compound	symmetry	functional	ΔHf [eV per atom]
Sc2MgGa2	P4/mbm	r2SCAN	-0.6
Ti6Ga2O	#164	r2SCAN	-1.0
Ti2NbGa	#63	r2SCAN	-0.4